Computed values

1. Ta2OsIr2NiZn2 (C222), C222 order: DFT-PBEsol average volume per atom 14.3 A^3/atom
2. TiNi₃Ge₂ (P6₃/mmc): DFT-PBEsol near-Fermi-level density of states (DOS, window half-width ≈ 0.4 eV) 0.705 states/eV per atom
3. Lu₂Si₂O₇ (C2/m), applied [001]–[010] shear of +1.12%: DFT-PBEsol hole eff. mass (directional harmonic avg.) 2.723 m_e, E_strained − E_unstrained 0.360 meV atom⁻¹, shear stress 0.823 GPa
4. B2 IrAl (Pm3̄m), uniaxially strained by +1.5% along [001]: DFT-r2SCAN E_strained − E_unstrained 2.609 meV atom⁻¹, uniaxial stress σ (positive in tension) 2.867 GPa
5. MnBAsO (Pmc2₁), under an applied pressure of 12 GPa: DFT-PBEsol magnetic moment 0.00 μB per atom
6. NaAlSi (P4/nmm): r2SCAN+rVV10 near-Fermi-level density of states (DOS, window half-width ≈ 0.2 eV) 0.106 states/eV per atom
7. Ag₅Cu (P4/mmm): DFT-HSE06 near-Fermi-level density of states (DOS, window half-width ≈ 0.2 eV) 0.222 states/eV per atom
8. PtZn₇ (Fm3̄m): WC E_f -0.19 eV per atom